First-principles data

Compound	Space group	System	Functional	Remark	Result
InAlN2	Pmm2	Si substituting for In (site 1 of 2), 1 in 12	AM05	doubtful: it includes the strain energy of another functional's geometry	substitution energy -2.37 eV
Zn4SeTe3	P-43m, No. 215	neutral interstitial Zn, 32-atom host supercell, chemical potentials taken from the elemental phases	r2SCAN meta-GGA	-	formation energy 2.55 eV
VSrO3	P21/m, No. 11	(010) slab, t_film = 7.9 Å	r2SCAN+D3(BJ)-ATM	-	electron affinity 2.31 eV
GaAgV4C2	P-6m2, No. 187	(11-20) slab, t_film = 7.2 Å	r2SCAN meta-GGA	-	surface energy 2.72 J/m²
CuRu	P-6m2, No. 187	(11-20) slab, t_film = 5.2 Å	r2SCAN meta-GGA	-	mean distance to the nearest neighbour 2.447 Å; distance between the film's outermost nuclei 3.643 Å; shortest distance between two atoms 2.402 Å
Mo3Sc15N16F2	P-1, No. 2	closely spaced dopants	PET-OMAD-S (machine-learned potential)	-	interaction energy of the pair (negative for attraction) 0.600 eV
GaInAsSb	Cm, No. 8	neutral In-on-Ga antisite (site 1 of 3), 36-atom host supercell, chemical potentials taken from the elemental phases	HSE06 hybrid DFT	-	formation energy 0.15 eV
Ag2SrBaAsSb	Imm2, No. 44	-	BEEF-vdW	doubtful: it includes the strain energy of another functional's geometry	formation energy -0.76 eV per atom
NpI3	P63/m	-	HISS	not the ground state	largest spin moment on one atom 3.898 μB
MgSnF6	R-3	Bi substituting for Sn, 1 in 4	r2SCAN meta-GGA	-	net spin moment of the cell 1 μB
Rh5NbSi	P4/mmm, No. 123	Ir-on-Rh substitution (11-fold site), 1/20 substitution	r2SCAN meta-GGA	-	substitution energy 0.04 eV
NiRu2Mo3	P-6m2, No. 187	-	r2SCAN meta-GGA	-	density of states within about 0.4 eV of the Fermi level 0.855 states/eV per atom
Fr2NaTlCl6	Fm-3m	-	r2SCAN+rVV10	doubtful: it includes the strain energy of another functional's geometry	formation energy -1.79 eV per atom
TiSiO4	P-421m, No. 113	(001) slab, t_film = 5.7 Å	r2SCAN meta-GGA	-	electron affinity 4.88 eV
Nb2Fe	I4/mmm	(100) surface, 7.8 Å film	DFT (PBEsol)	-	work function 4.00 eV
Ga4SnS7	Pc, No. 7	P-on-S substitution (site 4 of 7), 1/14 substitution	LAK	doubtful: it includes the strain energy of another functional's geometry	substitution energy 2.34 eV